Computed values

- Nb2Mo3 intermetallic (No. 166): r2SCAN+SOC volume 16.5 Å³/atom
- Hg6Se4TeS (No. 8): r2SCAN meta-GGA transverse speed of sound in a polycrystal 1.310 km/s, elastic Debye temperature 141.8 K
- Au2Cu intermetallic (No. 139): SCAN volume 15.2 Å³/atom
- NbGa intermetallic (No. 63), (010) in-plane biaxial strain of -0.5%: HSEsol lowest optical phonon at the zone centre (negative if imaginary) 94.41 cm⁻¹
- AuGaTe2 (gold gallium telluride) (No. 156): rVV10 formation energy -0.03 eV/atom
- Y4SbP2Se (No. 10): DFT (PBEsol) lowest optical phonon at the zone centre (negative if imaginary) 90.93 cm⁻¹
- Cu2NiSiO4 (No. 10), -1.6% axial strain in the [001] direction: PBE0 lowest optical phonon at the zone centre (negative if imaginary) 107.7 cm⁻¹
- TiCuGe (P-62m): PET-MAD-S 1.6 (machine-learned potential) (remark: without LO-TO splitting) highest zone-center phonon frequency 301 cm-1
- Sr2P (strontium phosphide) (No. 166): rev-vdW-DF2 density of states within about 0.4 eV of the Fermi level 0.531 states/eV per atom
- TiGaN2 (titanium gallium nitride) (No. 160): DFT-LDA calculated band gap 0.00 eV
- Zn2In2O5 (R3m): HSE06 hybrid DFT formation energy -1.51 eV/atom
- B2Al2PSb2As (No. 5): DFT (PBEsol) (remark: without LO-TO splitting) highest zone-center phonon frequency 606 cm-1